grain boundary diffusion of Pb along the Σ5 (310)[001] symmetric tilt grain boundary in fcc Rh by RPBE (remark: the same calculation in r2SCAN missed its lab check; may depend on the cell's width) -> energy barrier for Pb interstitial or interstitialcy migration along [1-30] 1.41 eV